We ran PBE+D3(BJ) on WMoTe4 [P21/m] (+0.8% biaxial strain in the (001) plane) and found that its average volume per atom is 24.7 A^3/atom.